Relaxed structures from a DFT study of Zn2SnO4 (P4122) with W on 12.5% of the Sn sites (1.5×10²¹ cm⁻³); periodic array of neutral dopants, at the undoped r2SCAN lattice

They can include metastable forms, forms that only their symmetry keeps from distorting, and reference structures, such as a clean host or a free molecule. Many lattices were held, and may come from another functional.

A doped cell (Sn7WZn16O32, net moment 1.8 μB), relaxed in r2SCAN on the undoped crystal's lattice:
{"group": "C2", "cell": {"a": 12.266, "b": 12.266, "c": 10.575, "beta": 125.45}, "sites": [["O", "4c", 0.1194, 0.2563, 0.0041], ["O", "4c", 0.1206, 0.4881, 0.0095], ["O", "4c", 0.126, 0.7547, 0.0064], ["O", "4c", 0.1262, 0.9892, 0.0092], ["O", "4c", 0.1273, 0.1223, 0.7445], ["O", "4c", 0.1278, 0.6231, 0.7451], ["O", "4c", 0.1296, 0.7451, 0.5049], ["O", "4c", 0.1305, 0.2452, 0.5063], ["O", "4c", 0.1318, 0.8785, 0.2401], ["O", "4c", 0.1325, 0.377, 0.2406], ["O", "4c", 0.1326, 0.0112, 0.5086], ["O", "4c", 0.133, 0.5112, 0.5096], ["O", "4c", 0.1333, 0.3778, 0.7589], ["O", "4c", 0.1348, 0.8772, 0.7597], ["O", "4c", 0.141, 0.6216, 0.2599], ["O", "4c", 0.1416, 0.1217, 0.2597], ["Sn", "2a", 0, 0.8667, 0], ["Sn", "4c", 0.2415, 0.5, 0.7501], ["Sn", "4c", 0.242, 0.9997, 0.7492], ["Sn", "4c", 0.2499, 0.6333, 0.4999], ["W", "2a", 0, 0.3666, 0], ["Zn", "2b", 0, 0.1372, 0.5], ["Zn", "2b", 0, 0.637, 0.5], ["Zn", "4c", 0.0595, 0.1226, 0.8732], ["Zn", "4c", 0.0602, 0.623, 0.8746], ["Zn", "4c", 0.0635, 0.8767, 0.3735], ["Zn", "4c", 0.0648, 0.3767, 0.374], ["Zn", "4c", 0.2371, 0.2501, 0.7497], ["Zn", "4c", 0.2377, 0.7506, 0.7482], ["Zn", "4c", 0.25, 0.3626, 0.0002]]}
